Calculated properties

DFT-HSE06 predicts that SrRuTeO6 in P312, trigonal (at 20 GPa) has a calculated band gap of 1.79 eV.
PET-MAD-S 1.6 (machine-learned potential) predicts that ordered HgSe0.5Te0.5 in P3m1, trigonal (at 0.5 GPa) (remark: without LO-TO splitting) has a highest-frequency Γ mode without LO–TO splitting of 174 1/cm.
DFT-PBEsol predicts that ordered Cd0.5Mg0.5S0.25Se0.75 in P3m1, trigonal has a stiffness matrix element C13 of 38.05 GPa, a stiffness matrix element C33 of 78.72 GPa, a stiffness matrix element C44 of 13.68 GPa, a Poisson's ratio (Hill) of 0.366, a longitudinal sound velocity vl (polycrystalline) of 4.113 km/s and a shear sound speed (polycrystalline) of 1.888 km/s.
SevenNet-0 (machine-learned potential) predicts that the Co-Fe compound Co2Fe in C2/c, monoclinic (-1.2% uniaxial strain along [010]) has an average volume per atom of 11.0 Å^3/atom.